Calculated properties

Q: What does G0W0 from HSE06 give for the bismuth manganese iron oxide Bi4MnFe3O12 (P1)?
A: The exchange splitting of the conduction band minimum from G0W0 on top of HSE06 is 0.47 eV, the HSE06+G0W0 band gap is 3.02 eV and the valence band edge spin splitting (HSE06+G0W0) is 0.45 eV.

Task: estimate the diffusion Monte Carlo on cohesion (with LDA's fixed nodes, against r²SCAN) result for Sr3OTe2 (C2/c).
Answer: DMC correction to the cohesive energy -0.02 eV per atom